DFT results

We ran r2SCAN+rVV10 on Ga1 Ge1 Se1 (P-3m1) and found that its density ρ is 5.10 g/cm³, its E_hull (compound itself excluded from the hull) is 9 meV atom⁻¹ and its energy of cohesion is 3.71 eV per atom.